DFT results

| Formula | Space group | Theory | Electron band mass [m_0] |
|---|---|---|---|
| BaCo4Sb2O12 | I4/m | r²SCAN+U | 2.60 |